At the r²SCAN+U level, Cu1 O3 Sn1 (space group Ibca, No. 73) shows a theoretical smallest valence-to-conduction band separation at the same k-point of 1.95 eV. According to HSE06, Ca2 O5 Rh1 (space group Pna2₁, No. 33) has a theoretical smallest valence-to-conduction band separation at the same k-point of 1.21 eV. According to HSE06, Na2MgSc2Te5 (space group P3m1) has a theoretical smallest valence-to-conduction band separation at the same k-point of 1.88 eV and a theoretical E_g (with SOC) of 0.84 eV. According to r²SCAN, La2 Nb1 O5 (space group C2/m, No. 12) has a theoretical smallest valence-to-conduction band separation at the same k-point of 0.68 eV. According to HSE06, Ba1 F10 Zr2 (space group C2/c, No. 15) has a theoretical smallest valence-to-conduction band separation at the same k-point of 8.30 eV. According to HSE06, Al2 H4 O9 Si2 (space group Cc, No. 9) has a theoretical smallest valence-to-conduction band separation at the same k-point of 7.23 eV. According to r²SCAN, B3 Ba3 Ca2 Cl1 O9 (space group C222₁, No. 20) has a theoretical smallest valence-to-conduction band separation at the same k-point of 4.57 eV. At the r²SCANh level, Mg1 Na2 S2 (space group Ibam, No. 72) shows a theoretical smallest valence-to-conduction band separation at the same k-point of 4.02 eV, a D_calc of 1.99 g/cm^3 and a decomposition energy (negative if stable) of 27 meV atom⁻¹. Measurements on Ga2O3 (C2/m) find a smallest direct gap of 4.9 eV (β, ARPES). According to r²SCAN, β-Ga2O3 (space group C2/m) has a theoretical smallest valence-to-conduction band separation at the same k-point of 3.05 eV. At the HSE06 level, Ba2Mn2OSe2F2 (space group I4/mmm) shows a theoretical smallest valence-to-conduction band separation at the same k-point of 3.15 eV. At the HSE06 level, Ca₄HfSi₄O₁₄·5H₂O (space group P1, No. 1) shows a theoretical smallest valence-to-conduction band separation at the same k-point of 6.22 eV. At the r²SCAN+rVV10 level, In2 Te5 V2 (space group R3̄m, No. 166) shows a theoretical smallest valence-to-conduction band separation at the same k-point of 0.90 eV.